## Ru(EtCp)2 adsorbed on amorphous SiO2 with 2.1 OSiMe3 and 2.1 OH per nm², undissociated, 0.69 molecules/nm²
r2SCAN+rVV10 results
remark: one small patch, and a learned potential made the glass
shortest nonbonded Ru···H distance between adsorbate Ru and surface H: 2.58 Å
largest Δr(Ru–C) upon adsorption: 0.030 Å